Crystal  Space group  Method  Density of states within about 0.2 eV of the Fermi level [states/eV per atom]
Pb2HfNbO6  Fm-3m  HSE12s+SOC  0.520